## Mo4Nb3Ta (space group Pmmm, No. 47)
r²SCAN results
λ: 0.283
electronic MFP λe (T = 300 K): 14.96 nm

## Al2SiTi (space group Cmcm, No. 63)
r²SCAN results
λ: 0.325
electronic MFP λe (T = 300 K): 6.917 nm